## fourth transition state in the aqueous cleavage of the Si-Si bond of SiH2F-SiH3 (a cluster model of silicon) by NH2O⁻, 3 further explicit waters, etchant at 1 mol/L, associative path; at this point: H transfer
ωB97M-V/SMD//B3LYP-D4 results
q<sub>IAO</sub>(central Si): 1.38 e
leaving-silicon IAO charge: -0.06 e

## third transition state (TS3) in the aqueous cleavage of the Si-Si bond of Si(SiH<sub>3</sub>)F<sub>2</sub>-SiH<sub>3</sub>, a cluster model of silicon, by HF<sub>2</sub>⁻, 1 further explicit water, etchant at 1 mol/L, associative path; at this point: Si-F forms and 2 H transfers
ωB97M-V/SMD//B3LYP-D4 results
q<sub>IAO</sub>(central Si): 1.65 e
leaving-silicon IAO charge: -0.19 e
bond order (Wiberg) of the nascent Si–F bond: 0.12

## second intermediate in the aqueous cleavage of the Si-Ge bond of Si(GeH<sub>3</sub>)(OH)F-GeH<sub>3</sub> (a cluster model of SiGe) by water, 3 further explicit waters, in pure water, associative path; at this point: with the bond broken and a new group on the center
ωB97M-V/SMD//B3LYP-D4 results
q<sub>IAO</sub>(central Si): 1.61 e
leaving-germanium IAO charge: -0.29 e